{"formula": "W(001)/orthorhombic Hf0.5Zr0.5O2/W(001) stack", "case": "Hf atom (bonded to 5 O at 2.06 to 2.27 Å and 2 W at 3.37 to 3.47 Å; 2.0 Å into the orthorhombic Hf0.5Zr0.5O2 from the electrode's outer plane that the polarization points towards) in a stack", "xc": "PBEsol ΔSCF on r2SCAN geometries", "remark": "atoms' shifts narrowly missed their lab check; one small model of the interface; a final state screened by an electron from the metal, up to 1 eV under the poorly screened one; the oxide's binding energies are probably too high", "Hf 4f XPS binding energy difference (solid vs. Fermi level minus gas-phase HfF4 vs. vacuum level) [eV]": -9.42}